DFT results

HSE03 run on Hf2Sn3Se10 (hafnium tin selenide) (C2/m, No. 12), atomically thin sheet, layer count 2 (remark: doubtful) finished: calculated band gap = 0.25 eV
r2SCAN+SOC run on LaScAgGa (F-43m), (110) surface, 5.1 Å film finished: E_vac − E_CBM = 2.73 eV
HSE12 run on Sc2InN3 (Pmmn), (001) surface, 9.6 Å film finished: calculated band gap = 0.87 eV
r2SCAN run on BaWO4 (barium tungsten oxide) (C2/c, No. 15), substitutional P on the O site (P_O), 1 in every 16 substituted finished: ΔE_sub = 6.11 eV
r2SCAN run on V-Co-Ga compound VCo2Ga (Fm-3m, No. 225), substitutional Ir on the Co site (Ir_Co), 6.25% Ir substitution (remark: doubtful: the average over energy may be far from the value at the Fermi level itself, and can even change the other way) finished: average DOS within approximately ±0.4 eV of the Fermi level = 0.354 states/eV per atom, DOS spin polarization near EF = 81.27 %
TM run on MgIn2Ga2 (P4/mbm) finished: average DOS within approximately ±0.4 eV of the Fermi level = 0.446 states/eV per atom
r2SCAN+SOC run on Sr6RhGa2 (P31m), In substituting for Ga, 1 in 6 finished: ΔE_sub = -0.35 eV
r2SCAN+D3(BJ) run on 4H-AgI, atomically thin sheet, number of layers: 1 finished: E_vac − E_CBM = 3.48 eV
PBEsol run on MnPt5Ni6 (Cmmm) finished: lowest optical phonon frequency at Γ (imaginary shown as negative) = 87.28 cm⁻¹
r2SCAN run on V, (0001) film, about 11 Å thick finished: average DOS within approximately ±0.2 eV of the Fermi level = 1.458 states/eV per atom
PET-OMat-S (machine-learned potential) run on tetragonal PdS, substitutional Li on the Pd site (Li_Pd) (site 3 of 3), 1 in every 16 substituted finished: ΔE_sub = -0.73 eV
r2SCAN+rVV10 run on FeSb2O6 (P42/mnm) finished: average DOS within approximately ±0.4 eV of the Fermi level = 0.147 states/eV per atom, DOS spin polarization near EF = -81.86 %, largest single-site spin moment (m_max) = 3.668 μB
r2SCAN run on TiMo3Ga2C2 (titanium molybdenum gallium carbide) (P3m1, No. 156), substitutional W on the Mo site (W_Mo) (site 2 of 3), 1 in every 12 substituted finished: average DOS within approximately ±0.4 eV of the Fermi level = 0.462 states/eV per atom
MACE-MPA-0 (machine-learned potential) run on L12 TiIr3, substitutional In on the Ti site (In_Ti), 1 in every 8 substituted finished: ΔE_sub = 3.29 eV
HISS run on Cu2ZrS3 (copper zirconium sulfide) (P2_1/m, No. 11), atomically thin sheet, number of layers: 1 finished: calculated band gap = 1.93 eV
HSE06 run on PdSnSe2 (palladium tin selenide) (R-3m, No. 166), (11-20) surface plane, 3.9 Å thick finished: WF = 4.68 eV